HgMnTeO₆ [P312] / r2SCAN+SOC / anisotropy constant K 0.034 MJ/m³ / MCA energy 0.023 meV per magnetic atom / spin magnetization 0.31 T
TiNi₅Al₂ [I4/mmm] / r2SCAN meta-GGA / formation energy per atom -0.53 eV per atom
inverse spinel NiGa₂O₄ [Imma] / r2SCAN+U shifted to the HSE06 gap / refractive index along the a axis at 589 nm 1.96 / b-axis refractive index at 589 nm 1.98 / index of refraction along c at a wavelength of 589 nm 1.97
C₁₆H₁₅N₃O₂S [P-1] / r2SCAN+rVV10 shifted to the HSE06 gap / refractive index at 589 nm for light polarized at 36° to b 1.61 / principal refractive index at 589 nm (35° from a) 1.92 / index of refraction at 589 nm for light polarized 50° from the c-axis 2.64
YMg7Cu5 [Imm2] / r2SCAN meta-GGA / principal EFG component Vzz at the Y site 1.14 ×10²¹ V/m² / ηQ(Y) 0.70
Sr₃Ag₂Sn₂ [Pbcm] / r2SCAN meta-GGA / D(EF) 0.047 per eV per atom
YMgPt₄Si₂ [Amm2] / r2SCAN meta-GGA / dNN(Pt–Si) 2.42 Å / dNN(Mg–Si) 2.79 Å / dNN(Y–Si) 2.86 Å
TiRh₆Ge [P4/mmm] / r2SCAN meta-GGA / plasma energy ħω_p 4.35 eV / Fermi velocity vF (rms) 4.37 ×10⁵ m/s / product of resistivity and mean free path 12.5 ×10⁻¹⁶ Ω m² / minimum plasma energy ħω_p 4.17 eV / highest plasma frequency ωp in any direction 4.67 eV / product of bulk resistivity and mean free path (ρ0λ) along the optimal axis 11.0 ×10⁻¹⁶ Ω m²